Calculated properties

| crystal | symmetry | case | theory | remark | result | experiment |
|---|---|---|---|---|---|---|
| monoclinic SnSi₃Ge₆ | Cm | - | PET-OMAD-S (machine-learned potential) | - | energy of formation 0.04 eV per atom | - |
| orthorhombic Ni₃Cu₂Ge | Cmmm | - | DFT (LDA) | - | density of states within about 0.2 eV of the Fermi level 0.398 states/eV per atom | - |
| tetragonal LaNb₂Al₄ | I4/mmm | - | PBEsol+DMFT | - | largest lasting moment of a d shell in the paramagnet 0.150 μB; largest instantaneous moment of a d shell 1.766 μB; mass enhancement of the quasiparticles 1.069 | - |
| monoclinic CaAs₂ | P2₁/m | - | DFT-r2SCAN | - | highest zone-centre vibration of the computed cell 255.4 cm⁻¹ | - |
| monoclinic CSi₇ | Pm | - | DFT-HSE06 | - | density of states within about 0.2 eV of the Fermi level 0.030 states/eV per atom | - |
| Pd2Co5NiGe4 | Fmm2 | - | DFT-PBEsol | without LO-TO splitting | top optical phonon 340 cm⁻¹ | - |
| monoclinic Ta₂WCN₂ | Cm | - | PET-MAD-S 1.6 (machine-learned potential) | - | lowest optical phonon at the zone centre (negative if imaginary) 151.6 cm⁻¹ | - |
| B11 TiAu | P4/nmm | +0.8% uniaxial strain along [001] | DFT-r2SCAN | - | lowest optical phonon at the zone centre (negative if imaginary) 99.16 cm⁻¹ | - |
| ZrNbN2 | P4/mmm | +2.25% shear strain between [110] and [001] | DFT-PBEsol | without LO-TO splitting | top optical phonon 533 cm⁻¹ | - |
| tetragonal HfPt₅Al₄ | P4/mmm | - | r2SCAN+SOC | - | energy of formation -0.99 eV per atom | - |
| ScCo2Si2 | I4/mmm | - | DFT (LDA) | - | density of states within about 0.2 eV of the Fermi level 0.508 states/eV per atom | - |
| rhombohedral Mg₃Zn₄S₅Se₂ | R3m | - | DFT-r2SCAN | - | lattice constant a 3.937 Å; lattice constant c 68.17 Å; density 3.554 g/cm³; mean distance to the nearest neighbour 2.389 Å | - |
| monoclinic CdPb₅Se₆ | C2/m | - | AM05 | - | calculated smallest direct gap 0.779 eV | - |
| Fr2TlInCl6 | Fm-3m | - | PET-MAD-S 1.6+D3(BJ) (machine-learned potential) | - | bulk modulus 23 GPa | - |
| orthorhombic Rb₃KI₄ | Cmmm | - | PET-OMat-S (machine-learned potential) | - | bulk modulus 10 GPa | - |
| Ag2InBS4 | I-4 | - | PET-OMat-S (machine-learned potential) | - | shear modulus (Hill average) 20.84 GPa; Young's modulus (Hill average) 56.56 GPa; elastic constant C11 89.00 GPa; elastic constant C12 55.32 GPa; elastic constant C13 56.02 GPa; elastic constant C33 82.61 GPa | - |
| SnSi3 | P2/m | on the lattice of GeSi3 | optB88-vdW | - | density of states within about 0.2 eV of the Fermi level 0.059 states/eV per atom | - |
| Pb3SiGe4 | Amm2 | - | AM05 | - | volume 29.2 Å³ per atom | - |
| HfScCu | P4/nmm | - | DFT (LDA) | doubtful: it includes the strain energy of another functional's geometry | energy of formation -0.11 eV per atom | - |
| hexagonal magnesium cyanamide | P6₃/mmc | - | DFT-PBEsol | - | volume 10.9 Å³ per atom | - |
| tetragonal Ti₃Cu₂ | I4/mmm | - | DFT-PBEsol | without LO-TO splitting | top optical phonon 298 cm⁻¹ | - |
| akimotoite (MgSiO3) | R-3 | +4.5% shear strain between [11-20] and [0001] | DD-RSH-CAM | - | calculated band gap 10.35 eV | unstrained MgSiO3 (enstatite, Pbca): band gap 8.8 eV (300 K, normal-incidence specular reflectance) |
| tetragonal BaSrTa₂N₂O₄ | I4mm | - | r2SCAN+D3(BJ)-ATM | - | volume 13.8 Å³ per atom | - |
| In3GaAlN5 | R3m | +3% biaxial strain in the (10-10) plane | DFT-HSE06 | - | calculated smallest direct gap 0.949 eV; energy relative to the unstrained cell 22.37 meV/atom; mean in-plane stress, positive in tension 8.570 GPa | - |